Computed values

FrCrV2O7 (P2/c, no. 13) / HSE06 / sizes of the largest moments within atomic spheres (Cr): 2.41 μB
PdS2Cl6 (P-1) / HSE06 / theoretical band gap: 2.83 eV
C16H10N4 (C2, no. 5) / r2SCAN+rVV10 / electron effective mass: 6.20 m_e
Cu2NiSn (P4/mmm, no. 123) / r2SCAN / states at the Fermi level: 0.40 per eV per atom